Simulation summary

[r2SCAN] Σ7 (21-30)[0001] symmetric tilt grain boundary in hcp Ru, uniaxial strain along the GB normal at 0 K with no lateral strain, 54-site bicrystal supercell, shortest dimension 4.3 Å, 12 Å between GBs, E_cut = 450 eV, zero strain at the clean bicrystal length, positive in tension (remark: not fully relaxed): σn at ε = 13.5% = 19.9 GPa, σn at ε = 15% = 20.0 GPa
[RPBE] pure Cu (fcc) Σ9 (114)[1-10] symmetric tilt boundary, uniaxial strain along the GB normal at 0 K with no lateral strain, 54-site bicrystal supercell, shortest dimension 2.5 Å, 12 Å between GBs, E_cut = 450 eV, zero strain at the clean bicrystal length, positive in tension (remark: a lower structure of the boundary may exist; the cell's two boundaries interact; not fully relaxed; a rearranged structure's, as it has already given way in part): σn at ε = 17.25% = 9.4 GPa, σn at ε = 18% = 9.4 GPa